DFT (PBEsol) run on triclinic Ba2Ca2SeSTe2 [P-1], 2 + 2 superlattice finished: V/N = 32.1 Å3/atom
DFT (PBEsol) run on Ru2BC [P-6m2], 3 + 3 superlattice finished: formation energy from the elements = 0.06 eV per atom
DFT (r2SCAN) run on orthorhombic HfZr2Rh3 [Immm] finished: V/N = 17.8 Å3/atom
DFT (r2SCAN) run on purple plague (AuAl2) [Fm-3m] finished: formation energy from the elements = -0.49 eV per atom [experiment: formation enthalpy -30.2 kcal/mol (298 K)]
DFT (PBEsol) run on Na2ZnFeF6 [Amm2], 2 + 2 superlattice finished: net magnetic moment μ = 0.40 Bohr magnetons per atom
DFT (PBEsol) run on tetragonal HfTiPd6 [P4/mmm], 1 + 1 superlattice finished: V/N = 15.0 Å3/atom
hybrid DFT (HSE06) run on triclinic CsKAu2Cl8 [P-1], 2 + 2 superlattice finished: V/N = 32.4 Å3/atom
DFT (LDA) run on antiperovskite Sr3SnO [Pm-3m] finished: V/N = 25.4 Å3/atom
DFT (PBEsol) run on tetragonal Mn2CoRhZn4 [P4/mmm], 1 + 1 superlattice finished: ρ_calc = 8.647 g/cm3, mean nearest-neighbour distance = 2.601 Å, length of lattice vector a = 3.708 Å, cell length c = 7.446 Å, Co–neighbour distance averaged over the 12 closest atoms = 2.604 Å, Rh–neighbour distance averaged over the 12 closest atoms = 2.648 Å
hybrid DFT (HSE06) run on triclinic BaSrO4 [P-1], 2 + 2 superlattice finished: Ba–neighbour distance averaged over the 8 closest atoms = 2.734 Å
LAK run on orthorhombic Au3Sn [Imm2] finished: density of states within about 0.4 eV of the Fermi energy = 0.319 states/eV per atom
WC run on CsRbZn2P2 [P-3m1] finished: computed band gap = 0.55 eV
DFT (PBEsol) run on Ni8N [Fm-3m] finished: computed band gap = 0.00 eV
SevenNet-0 (machine-learned potential) run on orthorhombic Co2NiCuIn4 [Pmm2] finished: formation energy from the elements = 0.06 eV per atom
RPA@r2SCAN run on WRu2In [Fm-3m] finished: formation energy from the elements = 0.09 eV per atom
DFT (PBEsol) run on tetragonal Fe3Co4Cu [P4/mmm] finished: V/N = 10.9 Å3/atom